Calculated properties

Crystal; Space group; System; Theory; Remark; Result
zincblende zinc sulfide; -; substitutional C on the S site (C_S); r2SCAN meta-GGA; "the spin is unsure; this charge state isn't settled"; "C local moment for q = +3 (PAW sphere) 0.41 Bohr magnetons; C local moment for q = +2 (PAW sphere) 0.65 Bohr magnetons; C local moment for q = 0 (PAW sphere) 0.62 Bohr magnetons; C local moment for q = -1 (PAW sphere) 0.31 Bohr magnetons"
Mg3CdTe4; P-43m; interstitial C, an ordered alloy; r2SCAN+rVV10; "the spin is unsure; a lower state may be missing"; "C local moment for q = +3 (PAW sphere) 0.44 Bohr magnetons; C local moment for q = +1 (PAW sphere) 0.42 Bohr magnetons; C local moment for q = 0 (PAW sphere) 0.64 Bohr magnetons; C local moment for q = -1 (PAW sphere) 0.38 Bohr magnetons"